{"formula": "Y4AuAl3 (110) surface", "sg": "P4/mmm", "case": "t_film = 10.1 Å", "xc": "DFT-PBEsol", "surface energy [J/m²]": 1.18}